First-principles data

Mg4SnSiO8 [P3m1], +2% uniaxial strain along [1-100], other dimensions held
functional: PBEsol
direction-averaged hole mass m_h (harmonic mean): 3.344 m₀
energy relative to the unstrained structure: 1.669 meV/atom
applied uniaxial stress (σ > 0 for tension): 2.512 GPa

Cu4ScInAl2S4Se4 [C2], +2% biaxial strain in the (100) plane, other dimensions held
functional: r²SCAN
remark: doubtful
direction-averaged hole mass m_h (harmonic mean): 0.888 m₀

NaHCl2 [Pnnm, orthorhombic], +1.5% [010] uniaxial strain
functional: r²SCAN
direction-averaged hole mass m_h (harmonic mean): 1.383 m₀
energy relative to the unstrained structure: 0.279 meV/atom
applied uniaxial stress (σ > 0 for tension): 0.317 GPa

ScCsSe2O8 [P-3m1, trigonal], at the lattice parameters of ScTlSe2O8
functional: HSE06
remark: doubtful
direction-averaged hole mass m_h (harmonic mean): 2.820 m₀

K7Li5Sb4O16 [P2, monoclinic]
functional: r²SCAN
remark: doubtful
direction-averaged hole mass m_h (harmonic mean): 4.605 m₀

Sn2Pb2GeSTe4 [Imm2, orthorhombic]
functional: PBEsol
direction-averaged hole mass m_h (harmonic mean): 0.084 m₀

Ca4N2HBr [R-3m, rhombohedral]
functional: PBEsol
remark: doubtful
direction-averaged hole mass m_h (harmonic mean): 2.640 m₀

CsNa2BiSe4 [I-42m]
functional: LDA
remark: doubtful
direction-averaged hole mass m_h (harmonic mean): 0.592 m₀

SrSnO3 [Imma, orthorhombic], +1.2% [010] uniaxial strain
functional: PBEsol
remark: doubtful
direction-averaged hole mass m_h (harmonic mean): 1.651 m₀

Fr3KBr4 [Cmmm, orthorhombic]
functional: r²SCAN
remark: doubtful
direction-averaged hole mass m_h (harmonic mean): 1.437 m₀

W2RuCo2Si4 [P3m1, trigonal]
functional: r²SCAN
remark: doubtful: the gap is so narrow that the bands may be inverted
direction-averaged hole mass m_h (harmonic mean): 1.000 m₀

AgAlGeO4 [I-4, tetragonal], +2.4% isotropic strain within the (001) plane
functional: SCAN
remark: doubtful
direction-averaged hole mass m_h (harmonic mean): 4.118 m₀

PbMgS2 [I-42d, tetragonal]
functional: WC
direction-averaged hole mass m_h (harmonic mean): 0.793 m₀

SnSi3O8 [Immm, orthorhombic], -2.25% [100] uniaxial strain
functional: LAK
direction-averaged hole mass m_h (harmonic mean): 1.436 m₀
energy relative to the unstrained structure: 8.150 meV/atom
applied uniaxial stress (σ > 0 for tension): -12.77 GPa

Sr2GeS3 [C2/c, monoclinic]
functional: PBEsol
direction-averaged hole mass m_h (harmonic mean): 1.043 m₀
max. Γ phonon freq. (computed cell): 249.8 cm^-1

CdZrSi2O7 [C2], -3% uniaxial strain along [100]
functional: r²SCAN
direction-averaged hole mass m_h (harmonic mean): 2.264 m₀
energy relative to the unstrained structure: 7.134 meV/atom
applied uniaxial stress (σ > 0 for tension): -5.979 GPa